DFT results

- Li₂C₂ (Immm, no. 71), (101) slab: r2SCAN+rVV10 electron affinity (semilocal DFT) 1.98 eV, VBM depth below vacuum (semi-local functional) 5.69 eV
- BaTaO₂N (P4/mmm, no. 123), (201) slab: r2SCAN+rVV10 electron affinity (semilocal DFT) 3.33 eV, VBM depth below vacuum (semi-local functional) 4.03 eV
- Sr₂LaSbO₆ (P2₁/c, no. 14), (001) slab: r2SCAN meta-GGA (remark: edges about 1.0 eV deeper on a face of like energy) electron affinity (semilocal DFT) 0.35 eV, VBM depth below vacuum (semi-local functional) 4.91 eV
- Gd2Mo3O12 (P-421m), (201) surface: r2SCAN meta-GGA electron affinity (semilocal DFT) 4.02 eV, VBM depth below vacuum (semi-local functional) 8.05 eV
- ScSI (Pmmn, no. 59), (001) slab: r2SCAN+rVV10 electron affinity (semilocal DFT) 4.48 eV, VBM depth below vacuum (semi-local functional) 6.38 eV
- Ba₅In₄Te₄S₇ (Imm2, no. 44), (010) slab: r2SCAN+rVV10 electron affinity (semilocal DFT) 3.81 eV, VBM depth below vacuum (semi-local functional) 5.47 eV
- Ca₃PbS₄ (Pmmm, no. 47), (010) slab: r2SCAN+rVV10 (remark: from the mean of two faces 0.5 eV apart) electron affinity (semilocal DFT) 2.26 eV, VBM depth below vacuum (semi-local functional) 4.35 eV
- La₃InO₆ (Cmc2₁, no. 36), (110) slab: r2SCAN meta-GGA electron affinity (semilocal DFT) 1.90 eV, VBM depth below vacuum (semi-local functional) 5.19 eV
- Bi₃InO₆ (Cmc2₁, no. 36), (130) slab: r2SCAN+rVV10 (remark: about 0.8 eV more on a face of like energy) electron affinity (semilocal DFT) 3.04 eV, VBM depth below vacuum (semi-local functional) 5.51 eV
- ZnCr₂O₄ (Fd-3m, no. 227), (310) slab: r2SCAN+rVV10 (remark: about 1.5 eV less on a face of like energy) electron affinity (semilocal DFT) 2.83 eV, VBM depth below vacuum (semi-local functional) 5.46 eV
- MgCd2Te3 (Cc), (010) surface: r2SCAN+rVV10 electron affinity (semilocal DFT) 3.99 eV, VBM depth below vacuum (semi-local functional) 5.76 eV
- Ba₂MgZr₃O₉ (P4/mmm, no. 123), (001) slab: r2SCAN+rVV10 (remark: the crystal distorts in a learned potential) electron affinity (semilocal DFT) 3.16 eV, VBM depth below vacuum (semi-local functional) 6.40 eV